Simulation summary

GaAl3N3P (Amm2), neutral P vacancy, 64-atom cell by r2SCAN+D3(BJ) => net spin magnetization integrated over the cell 1 Bohr magnetons, largest atomic spin magnetic moment 0.042 Bohr magnetons
CoPS (Pca2<sub>1</sub>, no. 29), iron-for-cobalt substitution (Fe<sub>Co</sub>), 1-in-8 replacement by DFT (PBEsol) => net spin magnetization integrated over the cell 1 Bohr magnetons, largest atomic spin magnetic moment 0.844 Bohr magnetons
ordered Hg<sub>0.2</sub>Zn<sub>0.8</sub>Te (I-4m2, no. 119), bismuth-for-tellurium substitution (Bi<sub>Te</sub>) (site 1 of 3), 1-in-25 replacement by DD-RSH-CAM (remark: doubtful) => net spin magnetization integrated over the cell 1 Bohr magnetons
ordered GaP<sub>0.875</sub>As<sub>0.125</sub> (P1, no. 1), neutral gallium vacancy (V<sub>Ga</sub>) (site 5 of 8), cell size N<sub>atoms</sub> = 32 by GAM (remark: doubtful: the moment doesn't fit the electron count, so bands are partly filled on this k-mesh) => net spin magnetization integrated over the cell 1.548 Bohr magnetons, largest atomic spin magnetic moment 0.274 Bohr magnetons
H2PbAlO2F3 (P-1), neutral F interstitial, 36-atom cell by DFT (r2SCAN) => net spin magnetization integrated over the cell 1 Bohr magnetons, largest atomic spin magnetic moment 0.187 Bohr magnetons
ordered Mg<sub>0.5</sub>Zn<sub>0.5</sub>Sn<sub>2</sub>O<sub>3</sub>, neutral tin vacancy (V<sub>Sn</sub>) (site 1 of 4) in a sheet, cell size N<sub>atoms</sub> = 36 by vdW-DF2 => net spin magnetization integrated over the cell 2 Bohr magnetons, largest atomic spin magnetic moment 0.252 Bohr magnetons
K2AgVSe4 (Fddd), As substituting for Se, 1 in 16 by DFT (r2SCAN) => net spin magnetization integrated over the cell 1 Bohr magnetons, largest atomic spin magnetic moment 0.314 Bohr magnetons
InSiS3, neutral Si-on-In antisite in a sheet, 30-atom cell by v2-sregTM => net spin magnetization integrated over the cell 1 Bohr magnetons, largest atomic spin magnetic moment 0.233 Bohr magnetons